At the DFT-r2SCAN level, a (110) slab of Tc₂NiRu (space group Cmcm) (spin-paired calculation) shows a work function of 4.8 eV.
According to DFT-r2SCAN, the (10-10) surface of NiIr3 (space group P63/mmc) has a work function of 5.2 eV.
At the DFT-r2SCAN level, a (211) slab of ReCo₈ (space group I4/mmm) shows a work function of 4.7 eV.
At the DFT-r2SCAN level, a (110) slab of YRu₂B₂ (space group Fddd) shows a work function of 4.7 eV.
At the DFT-PBEsol level, a (112̄3) slab of corundum-type Ti₂O₃ (space group R3̄c) shows a work function of 3.0 eV. Measurements on Ti2O3 (R-3c) find a work function of 3.9 eV (single crystal, (10-12) face, UHV cleaved).